## CuO4Pt3 (No. 65)
r2SCAN+U results
density: 11.95 g/cm³
energy above competing phases: 41 meV/atom
states at Fermi level: 0.41 per eV per atom

## Ba2HfO6Ta (No. 225)
r2SCAN+rVV10 results
density: 8.66 g/cm³
energy above competing phases: 31 meV/atom
cohesive energy: 7.11 eV/atom
states at Fermi level: 0.21 per eV per atom

## As4Br4Cd5Hg3 (No. 25)
r2SCAN+rVV10 results
density: 6.15 g/cm³
energy above competing phases: 29 meV/atom
cohesive energy: 2.12 eV/atom

## C3CaMo2 (No. 194)
PBEsol results
density: 6.51 g/cm³
energy above competing phases: 333 meV/atom
states at Fermi level: 0.65 per eV per atom

## Be3O5Si (No. 4)
r2SCAN results
density: 3.03 g/cm³
energy above competing phases: 72 meV/atom
cohesive energy: 6.30 eV/atom

## AsSb3Ta4W (No. 8)
r2SCAN+rVV10 results
density: 12.52 g/cm³
energy above competing phases: 56 meV/atom
cohesive energy: 6.15 eV/atom
states at Fermi level: 0.34 per eV per atom

## Al3O6Y (No. 15)
r2SCAN results
density: 4.14 g/cm³
energy above competing phases: 42 meV/atom
cohesive energy: 6.64 eV/atom

## PdThZr2 (No. 63)
r2SCAN results
density: 9.19 g/cm³
energy above competing phases: 64 meV/atom
cohesive energy: 5.67 eV/atom
states at Fermi level: 1.11 per eV per atom

## CoTe4W (No. 11)
r2SCAN+rVV10 results
density: 8.38 g/cm³
energy above competing phases: 45 meV/atom
cohesive energy: 4.01 eV/atom
states at Fermi level: 0.36 per eV per atom

## ErSe2Tl (No. 166)
r2SCAN+rVV10 results
density: 7.88 g/cm³
energy above competing phases: -54 meV/atom
measured: ErSe2Tl (monoclinic): density 7.56 g/cm³ (X-ray)

## Ca2ZnFeSi4O12 (C2)
r2SCAN+U results
density: 3.75 g/cm³
energy above competing phases: 6 meV/atom

## BCPSi (No. 160)
r2SCAN+rVV10 results
density: 3.03 g/cm³
energy above competing phases: 118 meV/atom
cohesive energy: 5.89 eV/atom

## BF6H2P (No. 1)
r2SCAN+rVV10 results
density: 2.37 g/cm³
energy above competing phases: 33 meV/atom
cohesive energy: 4.23 eV/atom

## Ca2O6VW (No. 14)
r2SCAN+U results
density: 5.85 g/cm³

## BLiSe2 (No. 115)
r2SCAN+rVV10 results
density: 4.17 g/cm³
energy above competing phases: 134 meV/atom
cohesive energy: 3.87 eV/atom

## MoNb2Se6V (No. 182)
r2SCAN results
density: 6.62 g/cm³
energy above competing phases: 27 meV/atom
cohesive energy: 4.80 eV/atom

## AgInZr (No. 216)
r2SCAN results
density: 7.70 g/cm³
cohesive energy: 3.81 eV/atom

## IrRe7 (No. 51)
r2SCAN results
density: 21.27 g/cm³
energy above competing phases: 11 meV/atom
cohesive energy: 7.60 eV/atom
states at Fermi level: 0.70 per eV per atom

## ZnCo2S4 (Fd-3m)
r2SCAN results
density: 4.70 g/cm³
energy above competing phases: 5 meV/atom
cohesive energy: 3.89 eV/atom

## As2Ge2Te5 (No. 164)
rev-vdW-DF2 results
density: 6.25 g/cm³
energy above competing phases: 7 meV/atom
measured: density 6.3 g/cm³ (trigonal, X-ray density)

## Au10Ga2Al33N35 (P3m1)
r2SCAN results
density: 6.33 g/cm³
energy above competing phases: 58 meV/atom
cohesive energy: 5.40 eV/atom
states at Fermi level: 0.05 per eV per atom

## Al2Mo7Re4Ru (No. 123)
r2SCAN results
density: 12.45 g/cm³
energy above competing phases: 55 meV/atom
cohesive energy: 6.07 eV/atom
states at Fermi level: 0.59 per eV per atom

## B3FN2O (No. 19)
r2SCAN+rVV10 results
density: 2.21 g/cm³
energy above competing phases: 19 meV/atom
cohesive energy: 6.58 eV/atom

## O3SiTl2 (No. 36)
r2SCAN results
density: 7.45 g/cm³
energy above competing phases: 31 meV/atom
cohesive energy: 4.80 eV/atom

## As2S3 (No. 33)
r2SCAN+rVV10 results
density: 3.27 g/cm³
energy above competing phases: 11 meV/atom
cohesive energy: 3.23 eV/atom
measured: As2S3 (phase not stated): density 3.43 g/cm³ (printed as specific gravity), cohesive energy 3.32 eV per atom (heats of formation)

## Ni2(PO4)F (Cc)
r2SCAN results
density: 4.54 g/cm³
energy above competing phases: 15 meV/atom
cohesive energy: 5.08 eV/atom

## GeHfS4Sn (No. 62)
r2SCAN+rVV10 results
density: 5.09 g/cm³
energy above competing phases: 44 meV/atom
cohesive energy: 4.76 eV/atom

## Au4Pd4Sb (No. 139)
PBEsol results
density: 15.16 g/cm³
energy above competing phases: 55 meV/atom
states at Fermi level: 0.35 per eV per atom

## AlCaH24Ir2ReY4 (No. 156)
r2SCAN results
density: 5.05 g/cm³
energy above competing phases: 27 meV/atom
cohesive energy: 3.56 eV/atom

## CaSn(BO3)2 (R-3)
r2SCAN results
density: 4.17 g/cm³
energy above competing phases: -16 meV/atom
cohesive energy: 6.11 eV/atom
measured: density 4.22 g/cm³ (nordenskiöldine, dolomite type, calculated from X-ray cell)

## Nb4S8Zn (No. 216)
r2SCAN+rVV10 results
density: 4.62 g/cm³
energy above competing phases: 38 meV/atom
cohesive energy: 5.32 eV/atom

## Ir6La4O19 (No. 197), ISPIN = 1
r2SCAN results
density: 8.95 g/cm³
cohesive energy: 5.77 eV/atom
states at Fermi level: 0.569 per eV per atom